- MnNi3S4 (space group P-43m, cubic): PBEsol (remark: without LO-TO splitting) highest-frequency Γ mode without LO–TO splitting 437 cm-1
- RbKCa2As2 (space group P4mm): PBEsol (remark: without LO-TO splitting) highest-frequency Γ mode without LO–TO splitting 224 cm-1
- InAl4P3As2 (space group Imm2, orthorhombic): r2SCAN (remark: without LO-TO splitting) highest-frequency Γ mode without LO–TO splitting 444 cm-1
- PdNi2Sn (space group P4/mmm, tetragonal): HSE06 (remark: without LO-TO splitting) highest-frequency Γ mode without LO–TO splitting 243 cm-1
- Rb2CaThS4 (space group P2/m, monoclinic): MACE-MPA-0 (machine-learned potential) (remark: without LO-TO splitting) highest-frequency Γ mode without LO–TO splitting 276 cm-1
- YZr3Al8 (space group P3m1, trigonal): PBEsol (remark: without LO-TO splitting) highest-frequency Γ mode without LO–TO splitting 467 cm-1
- Ga4AlN4As (space group I-4m2): MACE-MPA-0 (machine-learned potential) (remark: doubtful: it relaxed to a cell whose proportions differ from the given one's by over 8%; without LO-TO splitting) highest-frequency Γ mode without LO–TO splitting 638 cm-1
- Ba2CdF6 (space group P-3m1, trigonal), same cell size and shape as Ba2MgF6: r2SCAN+D4 (remark: without LO-TO splitting) highest-frequency Γ mode without LO–TO splitting 516 cm-1
- Sc5In3N8 (space group Pmmm, orthorhombic): r2SCAN (remark: without LO-TO splitting) highest-frequency Γ mode without LO–TO splitting 626 cm-1
- InGa5Sb6 (space group P3m1): PBEsol (remark: without LO-TO splitting) highest-frequency Γ mode without LO–TO splitting 217 cm-1
- davemaoite (CaSiO3) (space group Pm-3m, cubic), (110)-plane biaxial strain: +1.5%: r2SCAN (remark: without LO-TO splitting) highest-frequency Γ mode without LO–TO splitting 727 cm-1
- KCoO2 (space group P4/nmm, tetragonal), (001)-plane biaxial strain: -1%: HSE06 (remark: not the ground state; without LO-TO splitting) highest-frequency Γ mode without LO–TO splitting 809 cm-1
- Si5C (space group P3m1), at 6 GPa: MACE-MPA-0 (machine-learned potential) (remark: without LO-TO splitting) highest-frequency Γ mode without LO–TO splitting 677 cm-1
- MgAl2TiO6 (space group R3, rhombohedral), uniaxial strain ∥ [0001]: -3.6%, transverse dimensions constant: MACE-MPA-0 (machine-learned potential) (remark: without LO-TO splitting) highest-frequency Γ mode without LO–TO splitting 731 cm-1
- Mg3AlGaSe6 (space group R3m, rhombohedral): PBEsol (remark: without LO-TO splitting) highest-frequency Γ mode without LO–TO splitting 354 cm-1
- PbHg2MgTe4 (space group I-4, tetragonal): PBEsol (remark: without LO-TO splitting) highest-frequency Γ mode without LO–TO splitting 228 cm-1